Compound	System	Functional	Remark	Result
the reaction Rh(acac)(cod)* + O* → Rh(cod)* + CH3C(O)2CHC(CH3)O* on Rh(211)	acac: acetylacetonate, cod: 1,5-cyclooctadiene	harmonic transition-state theory on r²SCAN+rVV10//rev-vdW-DF2	the same calculation in rev-vdW-DF2 missed its lab check on barriers; the path may rise further; a lower path, on which other bonds change too, may exist; the barrier may be far too high, as the path may not begin at the reactant's lowest pose; only an estimate, as no saddle converged; the slab's lower magnetic state isn't used	log10 of the forward rate constant in s⁻¹ (200 °C, per site at unit coverages) -8.9; log10 of the forward rate constant in s⁻¹ (300 °C, per site at unit coverages) -5.3; log10 of the forward rate constant in s⁻¹ (400 °C, per site at unit coverages) -2.8; log10 of the backward rate constant in s⁻¹ (300 °C, per site at unit coverages) -4.8
reaction Mo(PhEt)2* → Mo(cyclo[C(CHCH3)CHCHCHCHCH])(PhEt)* + H* on Mo(110) precovered with 9.1 CO per nm²	1.75 nm² cell, PhEt: ethylbenzene	harmonic transition-state theory on optB88-vdW//rev-vdW-DF2	the same calculation in rev-vdW-DF2 missed its lab check on clean surfaces' barriers; includes a transfer of charge that depends on the cell, and is probably overstated; may be too fast, as any rise to the separated fragments isn't counted	log10 of the forward rate constant in s⁻¹ (200 °C) 2.9; log10 of the forward rate constant in s⁻¹ (300 °C) 4.4; log10 of the forward rate constant in s⁻¹ (400 °C) 5.5